{"compound": "diamond-cubic Ge", "system": "point defect V_Ge, at the measured lattice, charge -3, spin 1/2, about C1 symmetry, nucleus: Ge with 3 Ge at 2.49 to 2.54 Å, 3.19 Å from the atom with the most spin", "method": "r2SCAN on HSE06 geometries", "remark": "probably depends on the cell's size; sensitive to the k-mesh; the isotropic part lacks core polarization", "isotropic ⁷³Ge hyperfine constant [MHz]": -127, "⁷³Ge dipolar hyperfine constant T (A∥ = a_iso + 2T) [MHz]": -4.55}
{"compound": "zinc-blende SiGe", "space_group": "F-43m", "system": "vacancy of Ge next to a vacancy of Si, an ordered alloy, charge -1, spin 1/2, about C1 symmetry, nucleus: Ge with 4 Si at 2.41 to 2.60 Å, 5.32 Å from the atom with the most spin", "method": "r2SCAN on HSE06 geometries", "remark": "the ground state is unsure; sensitive to the k-mesh; rough, as it's sensitive to the k-mesh; the isotropic part lacks core polarization", "isotropic ⁷³Ge hyperfine constant [MHz]": -17.6, "⁷³Ge dipolar hyperfine constant T (A∥ = a_iso + 2T) [MHz]": -1.48}
{"compound": "rutile GeO2", "system": "H_i-N_O, charge +1, spin 1/2, about Cs symmetry, nucleus: Ge with 5 O at 1.82 to 2.05 Å and 1 N at 1.90 Å, 1.9 Å from the atom with the most spin, mean of 2 alike", "method": "r2SCAN on HSE06 geometries", "remark": "the isotropic part lacks core polarization", "isotropic ⁷³Ge hyperfine constant [MHz]": 20.6, "⁷³Ge dipolar hyperfine constant T (A∥ = a_iso + 2T) [MHz]": 0.54}